Within r2SCAN, Dy2PdGeO6 (C2/c) is found to have a cell volume per atom of 13.3 Å³/atom.
LaHfNbO5 (P2/c) was studied in r2SCAN, where its cell volume per atom equals 13.8 Å³/atom.